Calculated properties

1. K3ScCl6 (potassium scandium chloride) [#148], neutral vacancy on the chlorine sublattice (V_Cl), 30-atom cell: DFT (PBEsol) maximum atomic displacement in the host lattice 2.337 angstrom
2. HfCuGeSi [#129], neutral native hafnium interstitial (Hf_i), 32-atom cell: r2SCAN meta-GGA maximum atomic displacement in the host lattice 0.557 angstrom
3. ordered InAs0.75Sb0.25 [#25], neutral lithium at an interstitial site (Li_i), 32-atom cell: r2SCAN meta-GGA maximum atomic displacement in the host lattice 0.083 angstrom
4. NbW2MoB4 (niobium tungsten molybdenum boride) [#38], neutral vacancy on the boron sublattice (V_B) (site 3 of 3), 24-atom cell: r2SCAN meta-GGA maximum atomic displacement in the host lattice 0.037 angstrom
5. VW4O12 (vanadium tungsten oxide) [#139], neutral native vanadium interstitial, 34-atom cell: r2SCAN meta-GGA maximum atomic displacement in the host lattice 0.384 angstrom
6. Y3ZnGa3Ge2 [P31m], neutral O interstitial, 27-atom cell: r2SCAN meta-GGA maximum atomic displacement in the host lattice 0.329 angstrom
7. ordered Ga0.625Al0.375P [#25], neutral native phosphorus interstitial (P_i), 32-atom cell: DFT (PBEsol) maximum atomic displacement in the host lattice 1.113 angstrom
8. Eu3GaO6 (europium gallium oxide) [#36], neutral xenon at an interstitial site (Xe_i), 40-atom cell: DFT (PBEsol) maximum atomic displacement in the host lattice 1.684 angstrom
9. In3Ga2Al3P8 (indium gallium aluminum phosphide) [#6], neutral native phosphorus interstitial (P_i), 32-atom cell: r2SCAN meta-GGA maximum atomic displacement in the host lattice 0.944 angstrom
10. FeNi2GeO6 [#146], neutral native germanium interstitial (Ge_i), 40-atom cell: r2SCAN meta-GGA maximum atomic displacement in the host lattice 2.792 angstrom
11. In3Ga3AlSb7 (indium gallium aluminum antimonide) [#1], neutral native indium interstitial (In_i), 28-atom cell: r2SCAN meta-GGA maximum atomic displacement in the host lattice 2.685 angstrom
12. intermetallic MnAu7 [#139], neutral native manganese interstitial (Mn_i), 32-atom cell: DFT (PBEsol) maximum atomic displacement in the host lattice 2.412 angstrom
13. promethium oxide [#164], neutral native oxygen interstitial (O_i), 30-atom cell: r2SCAN meta-GGA maximum atomic displacement in the host lattice 0.943 angstrom
14. Sr2NiCu3Si2 (strontium nickel copper silicide) [#156], neutral boron at an interstitial site (B_i), 32-atom cell: r2SCAN meta-GGA maximum atomic displacement in the host lattice 0.598 angstrom
15. Ga3BAs4 [#1], neutral vacancy on the arsenic sublattice (V_As) (site 1 of 4), 32-atom cell: r2SCAN meta-GGA maximum atomic displacement in the host lattice 0.756 angstrom
16. intermetallic Pd2Ni [#139], neutral hydrogen at an interstitial site (H_i), 27-atom cell: r2SCAN meta-GGA maximum atomic displacement in the host lattice 0.034 angstrom